First-principles data

| Formula | Method | Remark | Thermochemical threshold at 0 K [eV] |
|---|---|---|---|
| gas-phase dissociative electron attachment e⁻ + GeMe(vinyl) → Ge(vinyl) + CH3⁻ | ωB97M-V//ωB97X-D3(BJ) | not checked against measurements | 2.73 |